Computed values

Crystal & Symmetry & System & Theory & Remark & Result & expt. \\
\hline
monoclinic Ti$_5$O$_2$ & #12 & - & r2SCAN & - & compression modulus 178 GPa & - \\
rock-salt CaTe & Fm-3m & - & perturbation theory (r²SCAN) & - & AMSET input high-frequency relative permittivity 5.9 & - \\
cubic V$_3$Fe & #223 & - & r2SCAN & - & compression modulus 184 GPa & - \\
orthorhombic BaMg$_2$O$_3$ & #71 & - & perturbation theory (r²SCAN) & - & AMSET input high-frequency relative permittivity 3.5 & - \\
monoclinic perovskite bismuth scandate & - & - & r2SCAN & - & calculated bandgap 3.2 eV & - \\
(112) tetragonal calcium lanthanum sulfide surface & #122 & - & r²SCAN+rVV10 & - & E$_{surf}$ 0.9 J m-2 & - \\
CaSeO4 & I41/a & - & r²SCAN+rVV10, Reuss's bound at 300 K & - & r2SCAN Reuss-averaged bulk modulus at 300 K 85.6 GPa & - \\
hexagonal SrErCd$_4$ & #191 & - & isotropic Eliashberg theory in r²SCAN & - & T$_c$ obtained from the isotropic Eliashberg equations with the r²SCAN functional 0.0 K & - \\
Ag2HgSiSe2S2 & P1 & carriers: holes, per-atom: 0.05 & r2SCAN & - & SC transition temperature (r2SCAN, hole-doped, 0.05 h⁺/atom) 5.4 K; superconducting critical temperature T$_c$ at a hole doping of 0.05 per atom (anisotropic theory, r2SCAN) 5.9 K; r2SCAN λ$_{ep}$ at a hole doping of 0.05 h⁺/atom 1.227; r2SCAN logarithmically averaged phonon energy ħω_log at a doping of 0.05 holes per atom 5.2 meV & - \\
HfAg & P4/nmm & (001) surface & r2SCAN & - & E$_{surf}$ 1.3 J m-2 & - \\
K2TiTeS2 & Cmcm & (100) surface & r²SCAN+rVV10 & - & E$_{surf}$ 0.3 J m-2 & - \\
chalcopyrite ZnSiAs2 & I-42d & - & evGW0 & - & calculated bandgap 2.0 eV & band gap 1.7 eV (chalcopyrite, 298 K) \\
Ge4SiSe6 & Cc & - & HSE06, with r²SCAN's spin-orbit correction & - & calculated photodiode E$_g$ 1.71 eV & - \\
Li2SnTeO6 & Pnn2 & - & r2SCAN & - & CBM Sn(s) fraction 13.9 % & - \\
LaMoO4 & P21/c & no spin & HSE06 & - & calculated bandgap 1.6 eV & - \\
cubic Ti$_2$NbZn & #225 & - & r²SCAN+rVV10 & - & V/N 16 Å³ per atom & - \\
monoclinic CaGe$_3$Se$_4$ & #6 & - & DD-r²SCANH with spin-orbit coupling & - & calculated bandgap 0.9 eV & - \\
monoclinic Cu$_2$ZnGeSeS$_3$ & #8 & - & r2SCAN & - & ΔE$_f$ -0.5 eV atom⁻¹ & - \\
monoclinic ordered AgInTe$_{1.5}$Se$_{0.5}$ & #5 & - & r²SCAN+rVV10 & - & calculated bandgap 0.5 eV & - \\
rhombohedral La$_2$IrCu$_3$ & #166 & spin-orbit: if heavy & Ziman's formula (on r²SCAN's electron-phonon coupling, with PBEsol's spin-orbit correction) & - & phonon-limited TCR at 300 K (r2SCAN, including any SOC correction) 0.339 % per K & - \\
tetragonal ordered Cd$_{0.5}$Zn$_{0.5}$SnSb$_2$ & #82 & - & r2SCAN & - & V/N 33 Å³ per atom & - \\
scheelite-type samarium(III) arsenate & - & - & HSE06 & - & V/N 12 Å³ per atom & - \\
Tb2Fe3Si5 & P4/mnc & - & r²SCAN+DMFT at 600 K with a fixed double counting & 4f levels left out & light transmittance τ$_v$ (metal film, thickness 10 nm, DMFT) 22 %; PM-phase bandgap E$_g$ in the DMFT calculation of optical spectra 0.0 eV; optical spectral weight ratio SW_DMFT/SW_band (0.5 eV cutoff) 92 %; optical absorption coefficient α at λ = 5000 nm (DMFT) 15.8 per μm; reflectivity at 5000 nm (DMFT) 74 %; solar absorptance α$_s$ of a planar surface (DMFT) 49.4 % & - \\
CuAu-I-type GaSb$_{0.5}$As$_{0.5}$ & - & - & HSEsol & - & calculated bandgap 0.6 eV & GaSb0.5As0.5 (alloy, F-43m): band gap 0.81 eV \\